With r2SCAN meta-GGA, we obtain for CuSrN in C2/c, No. 15 an electron effective mass m* along a direction tilted 3° from the reciprocal axis a* of 0.16 m₀, an electron effective mass at 3° from the c axis of 0.35 m₀ and an effective mass of electrons along the crystallographic b axis of 0.46 m₀. Calculations on FeGa2SeS3 in P1 with r2SCAN shifted to the HSE06 gap yield a static refractive index n(0) of 2.27, an ε_∞ of 5.15, a refractive index at 589 nm of 2.35, a birefringence Δn at long wavelengths of 0.026, a birefringence at 589 nm of 0.025 and a V_d of 19. With r2SCAN meta-GGA, we obtain for RhCoLaAs₂ in P4/nmm, No. 129 an ε_2^inter(0.5 eV) of 35, an ε_2^inter(0.75 eV) of 29, an ε_2^inter(1 eV) of 23, an ε_2^inter(1.25 eV) of 28, an ε_2^inter(1.5 eV) of 26 and an ε_2^inter(2 eV) of 15. With r2SCAN meta-GGA, we obtain for EuMgRuH6 in F-43m an average Bader volume of Eu of 17.4 Å³, an average Bader volume of Mg of 6.6 Å³, an average Bader volume of Ru of 17.4 Å³ and an average Bader volume of H of 7.8 Å³. Calculations on Ba3PbSn2O9 in P-3m1 with r2SCAN + spin-orbit coupling yield a SOC-induced valence-band spin splitting of 0.00 meV, a VB spin-splitting coefficient α of 0.00 eV Å, a spin splitting Δ_CB of 0.00 meV and a conduction band spin splitting parameter α_c of 0.00 eV Å. With r2SCAN+rVV10, we obtain for NpBi₂Na₃Te₆ in C2/m, No. 12 a closest Bi–Te contact distance of 3.14 Å, a closest Np–Te contact distance of 3.17 Å and a closest Na–Te contact distance of 3.19 Å. Calculations on IrRhSrP₂ in P3₂21, No. 154 with r2SCAN meta-GGA yield a closest Ir–P contact distance of 2.28 Å, a closest Rh–P contact distance of 2.32 Å and a closest Sr–P contact distance of 3.08 Å. With r2SCAN shifted to the HSE06 gap, we obtain for LaGaF in R-3m a theoretical absorption onset energy minus bandgap of 0.77 eV, a threshold energy for direct absorption of 10 per micrometer of 1.36 eV, a direct-transition absorption coefficient α(589 nm) of 61 per μm and an ideal PCE at 0.5 μm absorber thickness (direct transitions only) of 7.9 %. Calculations on Ni₄Ca₂SiP₃ in P4mm, No. 99 with r2SCAN meta-GGA yield a CIELAB lightness L* of 67, an a* of 5, a yellowness (b*) of -6 and a CIE 1976 a,b chroma of 8. Calculations on Ni₂Si in P6̄2m, No. 189 with r2SCAN meta-GGA yield an avg. Bader charge (Ni) of -0.22 e and an avg. Bader charge (Si) of 0.44 e. With r2SCAN meta-GGA, we obtain for Y3RuSn3 in C2/m a theoretical E_gap with SO coupling of 0.00 eV. With r2SCAN meta-GGA, we obtain for Y2Rh2In3 in C2/m an ε_2^inter(0.5 eV) of 54, an ε_2^inter(0.75 eV) of 46, an ε_2^inter(1 eV) of 35, an ε_2^inter(1.25 eV) of 22, an ε_2^inter(1.5 eV) of 17 and an ε_2^inter(2 eV) of 13. Calculations on V₂TlCsBr₈ in R3̄, No. 148 with r2SCAN+U+rVV10 yield a μ_V of 1.76 μB. With r2SCAN meta-GGA, we obtain for MoTi₂B₂ in P4/mbm, No. 127 a CIELAB lightness L* of 75, an a* of 1, a yellowness (b*) of -2 and a CIE 1976 a,b chroma of 2. With r2SCAN meta-GGA, we obtain for LuEuLiS₃ in C2/m, No. 12 a Eu 5d contribution to N(E_F) in states per eV per Eu atom of 0.019, a Eu 4f contribution to N(E_F) in states per eV per Eu atom of 1.29, a Lu 5d contribution to N(E_F) in states per eV per Lu atom of 0.018, a Lu 4f contribution to N(E_F) in states per eV per Lu atom of 0.00 and a S 3p contribution to N(E_F) in states per eV per S atom of 0.009. With r2SCAN meta-GGA, we obtain for Hf2Pt3 in I4/mmm a free-carrier plasma frequency of 4.88 eV, a Fermi-surface rms average of v_F of 6.30 ×10⁵ m/s, a resistivity–mean free path product (ρλ) of 13.4 ×10⁻¹⁶ Ω m², a lowest Drude plasma frequency of 4.12 eV, a maximum plasma frequency of 5.21 eV and a ρλ product along the best axis of 11.7 ×10⁻¹⁶ Ω m².